Computed values

LDA gives monoclinic Ca2Zn3Al in No. 8 an electronic density of states near the Fermi level (within about 0.2 eV) of 0.474 states/eV per atom.

HSE06 gives monoclinic BiSbTe2O7 in No. 5 a calculated band gap E_g of 3.7 eV.

rVV10 gives a 2D form of triclinic CoSb2F12 in No. 2 (1L) a maximum local spin moment of 2.646 Bohr magnetons.

TM gives a neutral Hf interstitial in Hf4S5Te3 in Pm (24-atom cell, from the pure elements) (remark: doubtful: it includes the strain energy of another functional's geometry) a defect formation enthalpy ΔH_f of -0.7 eV.

HSEsol gives TiNiAl5 in Cm a cell volume per atom of 15 Å^3/atom.

GGA-PBEsol predicts that monoclinic HfPt8 in No. 12 has an electronic density of states near the Fermi level (within about 0.4 eV) of 0.841 states/eV per atom.

r²SCAN+rVV10 gives tetragonal Pd6AgBi in No. 123 a calculated band gap E_g of 0.0 eV.

GGA-PBEsol predicts that Sr2CdBiSb in Cmc21 has an E_mix (ref. Sr2CdSb2 and Sr2CdBi2, both Cmc21) of 0.052 meV/atom.

r²SCAN gives neutral hydrogen at an interstitial site in rhombohedral BaPd2Bi3 in No. 166 (24-atom supercell, elemental reference states) a defect formation enthalpy ΔH_f of 1.4 eV.

LDA predicts that monoclinic ordered NiSe1.5S0.5 in No. 12 (remark: doubtful: it includes the strain energy of another functional's geometry) has a heat of formation of -0.3 eV per atom.

GGA-PBEsol predicts that rhombohedral Hg4SrZn3O8 in No. 166 has a cell volume per atom of 15 Å^3/atom.

r²SCAN+SOC predicts that a (100)-oriented monoclinic Sr2InSn surface in No. 11 (12.5 Å slab) has a vacuum work function of 3.1 eV.

rev-vdW-DF2 gives magnesium-site zinc in tetragonal Mg2TaPd9 in No. 123 (site fraction 1/8) (remark: doubtful: it includes the strain energy of another functional's geometry) a ΔE_sub of 0.5 eV.

LDA gives orthorhombic PdAg5 in No. 65 an electronic density of states near the Fermi level (within about 0.4 eV) of 0.279 states/eV per atom.

MACE-MPA-0 (machine-learned potential) gives carbon-site phosphorus (site 1 of 4) in triclinic ordered Si3.5Ge1.5C2 in No. 1 (site fraction 1/8) (remark: doubtful: it relaxed to a cell whose proportions differ from the given one's by over 8%) a ΔE_sub of 0.1 eV.

PET-OMat-S (machine-learned potential) gives Ag substituting for Ni in Ti2Ni2Al in P4/mbm (1 in 12) a ΔE_sub of 1.4 eV.